## ZrMoWTiO8 (space group Pm)
DFT (PBEsol) results
magnetic moment: 0.14 μB per atom

## tetrairon nitride (space group Pm-3m), uniaxially strained by +0.5% along [001]
rSCAN results
magnetic moment: 2.17 μB per atom
experimental value: unstrained Fe4N (γ', Pm-3m): saturation moment per atom = 1.8 μB (0 K)

## HfTaFe4 (space group P63mc), +1.5% biaxial strain in the (0001) plane
DFT (PBEsol) results
magnetic moment: 1.01 μB per atom

## As2CoHgO7 (space group C2/c)
PBE+U results
magnetic moment: 0.00 μB per atom

## ordered MnSe0.5Te0.5 (space group P2/m), uniaxially strained by +3% along [001]
DFT (PBEsol) results
magnetic moment: 0.00 μB per atom

## CoFe4 (space group Fmmm)
r2SCAN+rVV10 results
magnetic moment: 2.43 μB per atom

## F4In2Ni (space group I4/mmm)
r2SCAN+rVV10 results
remark: not the ground state
magnetic moment: 0.29 μB per atom

## V4HgO10 (space group C2/m)
PBE+U results
magnetic moment: 0.07 μB per atom